First-principles data

orthorhombic Mo3Fe3Sn2 in Amm2, +2.4% axial strain in the [001] direction by DFT (PBEsol) => atomic volume 15.3 A^3/atom
NbMoPt6 in P-6m2 by DFT (PBEsol) => atomic volume 15.2 A^3/atom